Calculated properties

orthorhombic SrAu10Ga2 in Fmmm by r²SCAN → perceptual lightness L* 89, CIELAB a* -2, colour coordinate b* 9, metric chroma C*ab 9
triclinic C32H34N4O10 in P-1 by r2SCAN+rVV10 → nearest-neighbour H–O distance 0.98 Å, nearest-neighbour C–H distance 1.08 Å, nearest-neighbour C–O distance 1.21 Å, nearest-neighbour C–N distance 1.33 Å, C–C nearest-neighbor distance 1.38 Å
rhombohedral MnIn2SnCl6 in R-3 by r2SCAN+U+rVV10 → ΔE_hull 65 meV/atom, volumetric mass density 3.67 g/cm³, formation energy with SOC -1.166 eV/atom
tetragonal HfTiMoAu in P4mm by r²SCAN → formation enthalpy -0.37 eV/atom
Ti2Pd3Au4 in C2/m by r²SCAN → nearest-neighbour Ti–Pd distance 2.67 Å, nearest-neighbour Pd–Au distance 2.76 Å, Au–Au nearest-neighbor distance 2.77 Å
La4PdIn12 in Im-3m by r²SCAN → elastic constant C11 111 GPa, elastic constant C12 37.6 GPa, elastic constant C44 41.4 GPa
hexagonal Y3Mg3CuGe2 in P-62m by r²SCAN → volume-normalized absorption cross section of a small nanosphere in water (400–700 nm) 15 μm²/μm³, volume-normalized absorption cross section of a small nanosphere in water (700–1350 nm) 4.3 μm²/μm³
rhombohedral Rh3Ga4 in R-3m by r²SCAN → resistivity–mean free path product along the worst axis 21.9 ×10⁻¹⁶ Ω m²
Fe4Zn in Fmmm by r²SCAN → average Bader volume of Fe 11.9 Å³, average Bader volume of Zn 12.7 Å³
orthorhombic HfNb2Mo in Immm by r²SCAN → principal EFG component Vzz at the Hf site -9.49 ×10²¹ V/m², Hf quadrupolar asymmetry parameter ηQ 0.12, magnitude of e²qQ/h at the Hf site 774 MHz, highest ν_NQR(Hf) 166 MHz, principal EFG component Vzz at the Nb site -1.17 ×10²¹ V/m², Nb quadrupolar asymmetry parameter ηQ 0.23
AcIn2PuTe4 in P2/m by r2SCAN+rVV10 shifted to the HSE06 gap → n∞ 3.14, optical dielectric constant 9.89, index of refraction at 589 nm 3.28, zero-frequency electronic birefringence Δn(0) 0.048, 589 nm birefringence 0.174, direct absorption onset at α = 1 μm⁻¹ 1.19 eV
trigonal KPbTbCl6 in P-31c by r2SCAN+rVV10 shifted to the HSE06 gap → n∞ 1.77, optical dielectric constant 3.13, index of refraction at 589 nm 1.81, zero-frequency electronic birefringence Δn(0) 0.052, 589 nm birefringence 0.058, Abbe number Vd 29
orthorhombic CsRbSe3 in Cmc21 by r2SCAN+rVV10 → hole effective mass along [001] 2.0 m0, mh* along a 2.9 m0, mh* along b 20 m0
triclinic C8H8N2O4S2 in P-1 by r2SCAN+rVV10 → formation enthalpy -0.25 eV/atom
orthorhombic KY(TeO3)2 in Pnma by r²SCAN → average Bader volume of K 20.2 Å³, average Bader volume of Y 12.5 Å³, average Bader volume of Te 20.9 Å³, average Bader volume of O 16.9 Å³
SrRuZnGa2 in P4/mmm by r²SCAN → magnitude of e²qQ/h at the Ru site 9.93 MHz, highest ν_NQR(Ru) 2.98 MHz, principal EFG component Vzz at the Zn site -14.0 ×10²¹ V/m², Zn quadrupolar asymmetry parameter ηQ 0.00, magnitude of e²qQ/h at the Zn site 41.3 MHz, highest ν_NQR(Zn) 12.4 MHz